| Formula | Case | Method | avg. d(W–O_ligand) [Å] | Mean W=O distance [Å] | Average W–OH₂ bond length [Å] | Number of H-bonds donated to outer-shell waters | H-bond count with outer waters (solute as acceptor) |
|---|---|---|---|---|---|---|---|
| aqueous [WO(O2)2(H2O)2] | pentagonal bipyramidal, singlet, ligand bound by 4 O; ligand, in any protonation state: peroxide | B3LYP-D4/C-PCM with 12 explicit outer waters | 1.954 | 1.727 | 2.196 | 4 | 4 |